Computed values

ordered Ti0.5Zr0.5C (P4/mmm) by PW91 => N(E) within ~0.2 eV of E_F 0.155 states/eV per atom, average Fermi velocity 4.830 10⁵ m/s